Simulation summary

As3C4PTi2V6 in Cm by PET-OMat-S (machine-learned potential) -> bulk elastic modulus 189 GPa
Cs2TaI6 in Fm-3m by PET-OMat-S (machine-learned potential) -> bulk elastic modulus 7 GPa
Co2La3N3Si2 in I4/mmm by PET-OMat-S (machine-learned potential) -> bulk elastic modulus 136 GPa
corundum-type Ti2O3 in R-3c by MACE-MPA-0 (machine-learned potential) -> bulk elastic modulus 209 GPa [experimental value: bulk modulus = 208 GPa]
Co4Ga5Mn in P4/mmm by MACE-MPA-0 (machine-learned potential) -> bulk elastic modulus 145 GPa
Ti3IrO in Cmcm by SevenNet-0 (machine-learned potential) (remark: doubtful: it relaxed to a cell whose proportions differ from the given one's by over 8%) -> bulk elastic modulus 187 GPa
AuCIrY2 in P4/mmm by DFT-HSE06 -> bulk elastic modulus 130 GPa
AlO3Sb in R3m by DFT-r2SCAN -> bulk elastic modulus 118 GPa